- the reaction Ir(CH2CHCH2)3* + O* → Ir(CH2CHCH2)2(CH2CHCH)* + OH* on Ir(100): r2SCAN+rVV10//rev-vdW-DF2 (remark: this method puts whole depositions too far uphill) energy of reaction with all species adsorbed separately -4.19 eV
- Re diffusion along the Σ5 (310)[001] symmetric tilt grain boundary in fcc Rh: RPBE (remark: the same calculation in r2SCAN missed its lab check; not relaxed in its magnetic state) ΔE_seg (reference: most stable solute site in bulk Rh, negative = segregation favored) -0.18 eV